First-principles data

Formula  Space group  Theory  Result
LaRuH5  Immm  r²SCAN + spin-orbit coupling  spin-splitting energy ΔE (VB) 0.00 meV; valence-band spin-splitting strength α_v 0.00 eV Å; SOC-induced conduction-band spin splitting 0.00 meV; spin-splitting coefficient α for conduction electrons 0.00 eV Å
TaOBr2  C2/m  r²SCAN + spin-orbit coupling  spin-splitting energy ΔE (VB) 0.00 meV; valence-band spin-splitting strength α_v 0.00 eV Å; SOC-induced conduction-band spin splitting 0.00 meV; spin-splitting coefficient α for conduction electrons 0.00 eV Å
C10H15NO  P2_1  r²SCAN + spin-orbit coupling  spin-splitting energy ΔE (VB) 0.00 meV; SOC-induced conduction-band spin splitting 0.00 meV
YMgCuP2  P3m1  r²SCAN + spin-orbit coupling  spin-splitting energy ΔE (VB) 0.00 meV; SOC-induced conduction-band spin splitting 0.00 meV
BaAc2ZnO5  I4/mcm  r²SCAN + spin-orbit coupling  spin-splitting energy ΔE (VB) 0.00 meV; valence-band spin-splitting strength α_v 0.00 eV Å; SOC-induced conduction-band spin splitting 0.00 meV; spin-splitting coefficient α for conduction electrons 0.00 eV Å
Fr2RbYCl6  Fm-3m  r²SCAN + spin-orbit coupling  spin-splitting energy ΔE (VB) 0.00 meV; valence-band spin-splitting strength α_v 0.00 eV Å; SOC-induced conduction-band spin splitting 0.00 meV; spin-splitting coefficient α for conduction electrons 0.00 eV Å
K14Ba2O9  P-3  r²SCAN + spin-orbit coupling  spin-splitting energy ΔE (VB) 0.00 meV; valence-band spin-splitting strength α_v 0.00 eV Å; SOC-induced conduction-band spin splitting 0.00 meV; spin-splitting coefficient α for conduction electrons 0.00 eV Å
ZrI4  C2/c  r²SCAN + spin-orbit coupling  spin-splitting energy ΔE (VB) 0.00 meV; valence-band spin-splitting strength α_v 0.00 eV Å; SOC-induced conduction-band spin splitting 0.00 meV; spin-splitting coefficient α for conduction electrons 0.00 eV Å
CsRbCdBr4  Ama2  r²SCAN + spin-orbit coupling  spin-splitting energy ΔE (VB) 0.00 meV; valence-band spin-splitting strength α_v 0.08 eV Å; SOC-induced conduction-band spin splitting 0.00 meV
ZnGe2Cl6  C2/c  r²SCAN + spin-orbit coupling  spin-splitting energy ΔE (VB) 0.00 meV; valence-band spin-splitting strength α_v 0.00 eV Å; SOC-induced conduction-band spin splitting 0.00 meV; spin-splitting coefficient α for conduction electrons 0.00 eV Å
C7H6N2  P2_1  r²SCAN + spin-orbit coupling  spin-splitting energy ΔE (VB) 0.00 meV; SOC-induced conduction-band spin splitting 0.00 meV
C10H12N2O  P-1  r²SCAN + spin-orbit coupling  spin-splitting energy ΔE (VB) 0.00 meV; valence-band spin-splitting strength α_v 0.00 eV Å; SOC-induced conduction-band spin splitting 0.00 meV; spin-splitting coefficient α for conduction electrons 0.00 eV Å